Calculated properties

Within PBEsol, wurtzite MgS (input structure: wurtzite (B4)) is found to have a shear modulus (Hill average) of 17.81 GPa, a Young's modulus (Hill average) of 48.48 GPa, an elastic constant C11 of 85.10 GPa, an elastic constant C12 of 50.48 GPa and an elastic constant C13 of 44.08 GPa.

PtIr₃Ba₂ (C2/c, no. 15) was studied in PET-OMat-S (machine-learned potential), where its shear modulus (Hill average) equals 44.61 GPa, its Young's modulus (Hill average) equals 118.7 GPa, its highest zone-centre vibration of the computed cell equals 143.8 cm⁻¹, its energy relative to the R-3m order equals -4.087 meV/atom, its Poisson's ratio (Hill average) equals 0.330 and its longitudinal speed of sound in a polycrystal equals 3.589 km/s.

Within r2SCAN, TlSrO₆I (P312, no. 149) is found to have a shear modulus (Hill average) of 35.54 GPa, a Young's modulus (Hill average) of 93.58 GPa, an elastic constant C11 of 178.3 GPa, an elastic constant C12 of 105.5 GPa and an elastic constant C13 of 48.60 GPa.

V₂Mn₂O₇ (C2/c, no. 15) was studied in PET-OMat-S (machine-learned potential), where its shear modulus (Hill average) equals 26.68 GPa, its Young's modulus (Hill average) equals 69.51 GPa, its Poisson's ratio (Hill average) equals 0.303, its longitudinal speed of sound in a polycrystal equals 5.369 km/s, its transverse speed of sound in a polycrystal equals 2.855 km/s and its elastic Debye temperature equals 385.7 K.

Within r2SCAN, C₄H₁₄F₂CoN₂O₆ (P2₁/c, no. 14) is found to have a shear modulus (Hill average) of 11.15 GPa, a Young's modulus (Hill average) of 29.10 GPa, a largest spin moment on one atom of 2.693 μB, a Poisson's ratio (Hill average) of 0.305, a longitudinal speed of sound in a polycrystal of 4.487 km/s and a transverse speed of sound in a polycrystal of 2.378 km/s.

Within PET-MAD-S 1.6 (machine-learned potential), HfCs₂F₄Br₂ (C2/m, no. 12) (remark: doubtful: it relaxed to a cell whose proportions differ from the given one's by over 8%) is found to have a shear modulus (Hill average) of 4.39 GPa, a Young's modulus (Hill average) of 11.98 GPa, a Poisson's ratio (Hill average) of 0.365, a longitudinal speed of sound in a polycrystal of 2.116 km/s, a transverse speed of sound in a polycrystal of 0.976 km/s and an elastic Debye temperature of 108.8 K.

Within EAM (force field), PdAu₅Ag₄ (P2/m, no. 10) is found to have a shear modulus (Hill average) of 35.06 GPa, a Young's modulus (Hill average) of 97.25 GPa, a Poisson's ratio (Hill average) of 0.387, a longitudinal speed of sound in a polycrystal of 3.531 km/s, a transverse speed of sound in a polycrystal of 1.516 km/s and an elastic Debye temperature of 200.0 K.

La₄PTe₃ (Cmmm, no. 65) was studied in PET-MAD-S 1.6 (machine-learned potential), where its shear modulus (Hill average) equals 28.72 GPa, its Young's modulus (Hill average) equals 73.81 GPa, its Poisson's ratio (Hill average) equals 0.285, its longitudinal speed of sound in a polycrystal equals 3.926 km/s, its transverse speed of sound in a polycrystal equals 2.152 km/s and its elastic Debye temperature equals 224.0 K.

Within PET-OMat-S (machine-learned potential), RhHf (P4/mmm, no. 123) is found to have a shear modulus (Hill average) of 44.46 GPa, a Young's modulus (Hill average) of 123.2 GPa, an elastic constant C11 of 215.2 GPa, an elastic constant C12 of 173.0 GPa, an elastic constant C13 of 145.0 GPa and an elastic constant C33 of 265.4 GPa.

Within PBEsol, CdSr₃O₄ (Pm-3m, no. 221) is found to have a shear modulus (Hill average) of 59.32 GPa, a Young's modulus (Hill average) of 148.7 GPa, an elastic constant C11 of 194.6 GPa, an elastic constant C12 of 53.65 GPa and an elastic constant C44 of 52.85 GPa.

TaCuGa2 (P4/mmm) was studied in PET-OMat-S (machine-learned potential), where its shear modulus (Hill average) equals 71.15 GPa, its Young's modulus (Hill average) equals 181.6 GPa, its elastic constant C11 equals 215.1 GPa, its elastic constant C12 equals 96.53 GPa, its elastic constant C13 equals 89.76 GPa and its elastic constant C33 equals 236.3 GPa.

Bi₂Ba₃S₇ (I4/mmm, no. 139) was studied in MACE-MPA-0 (machine-learned potential), where its shear modulus (Hill average) equals 15.37 GPa, its Young's modulus (Hill average) equals 40.44 GPa, its elastic constant C11 equals 76.43 GPa, its elastic constant C12 equals 20.12 GPa, its elastic constant C13 equals 16.04 GPa and its elastic constant C33 equals 71.37 GPa.